Simulation summary

Within r²SCAN+rVV10, substitutional Cu on the Ru site (Cu_Ru) in YRu₄P₂ [#136] (1 in 16) is found to have a density of electronic states g(E) within roughly 0.4 eV on either side of the Fermi level of 0.707 states/eV per atom.

Within r²SCAN, Sn4SeS3Te4 [Cm] is found to have a density of electronic states g(E) within roughly 0.4 eV on either side of the Fermi level of 0.242 states/eV per atom.

A neutral missing N atom (v_N) (next to 2 Hf and 4 Zr) in Hf₂Zr₂N₃ [#2] (28-atom cell) was studied in GGA-PBEsol, where its density of electronic states g(E) within roughly 0.4 eV on either side of the Fermi level equals 0.393 states/eV per atom.

Neutral Ir on the Rh site (Ir_Rh) in Ir₃Rh [#12] (32-atom cell) was studied in r²SCAN, where its density of electronic states g(E) within roughly 0.4 eV on either side of the Fermi level equals 0.984 states/eV per atom.

Substitutional Pd on the Y site (Pd_Y) in AlB2-type YB₂ [#191] (1 in 18) was studied in GGA-PBEsol, where its density of electronic states g(E) within roughly 0.4 eV on either side of the Fermi level equals 0.330 states/eV per atom.

TaNbVN₃ [#156] was studied in WC, where its density of electronic states g(E) within roughly 0.4 eV on either side of the Fermi level equals 0.180 states/eV per atom.

A neutral missing Mg atom (v_Mg) (site 3 of 3) in Mg₅HfAu₆ [#2] (24-atom cell) was studied in LDA+SOC, where its density of electronic states g(E) within roughly 0.4 eV on either side of the Fermi level equals 0.393 states/eV per atom.

Within GGA-PBEsol, substitutional Al on the Ga site (Al_Ga) in Y₂GaTe [#15] (1 in 10) is found to have a density of electronic states g(E) within roughly 0.4 eV on either side of the Fermi level of 0.603 states/eV per atom.